Compound & System & Theory & Remark & Result \\
\hline
amorphous In-Ga-Zn oxide (In:Ga:Zn = 2:1:3) & O atom (bonded to 2 Ga and 2 Zn; 2.80 Å from the defect) at interstitial H (charge +1; as a hydroxyl; nearest metals Zn at 2.3 Å, In at 2.3 Å, Zn at 2.4 Å, Ga at 2.7 Å and Zn at 3.0 Å) & LAK on r²SCAN geometries & such values missed their lab check; a learned potential made the glass & C_Q(¹⁷O) 2.15 MHz \\
amorphous In-Ga-Zn oxide (In:Ga:Zn = 5:1:3) & O atom (bonded to 1 In, 1 Ga and 1 Zn; 2.44 Å from the defect) at interstitial H (charge +1; as a hydroxyl; nearest metals Zn at 2.3 Å, In at 2.6 Å, In at 2.7 Å, In at 2.7 Å and Zn at 3.0 Å) & r2SCAN & such values missed their lab check; a learned potential made the glass & C_Q(¹⁷O) 4.71 MHz; ηQ 0.60 \\
amorphous In-Ga-Zn oxide (In:Ga:Zn = 10:1:1) & O atom (bonded to 4 In at 2.15 to 2.32 Å), defect-free, quenched sample 4 & r²SCAN with semicore states & such values missed their lab check; a learned potential made the glass & C_Q(¹⁷O) 4.62 MHz \\
amorphous In-Ga-Zn oxide (In:Ga:Zn = 1:2:1) & O atom (bonded to 1 In and 2 Ga at 1.82 to 2.16 Å), defect-free, quenched sample 1 & r2SCAN & such values missed their lab check; a learned potential made the glass & C_Q(¹⁷O) 5.85 MHz; ηQ 0.18 \\